When the (010) surface of CoNiGe2 [Pmc21] (17.9 Å film) is calculated with rev-vdW-DF2 (remark: doubtful: it includes the strain energy of another functional's geometry), the surface energy is 2.02 J/m2.

We ran PBEsol on the (11-20) facet of WC-type niobium mononitride (8.9 Å film) (remark: doubtful: it includes the strain energy of another functional's geometry) and found that its surface energy is 3.19 J/m2.

When the (110) surface of Fe2CoPd [P4/mmm] (3.8 Å film) is calculated with MACE-MPA-0 (machine-learned potential), the surface energy is 1.75 J/m2.

We ran RPBE on the (010) facet of TiNbGe₂ [#65] (9.4 Å film) (remark: doubtful: it includes the strain energy of another functional's geometry) and found that its surface energy is 0.89 J/m2.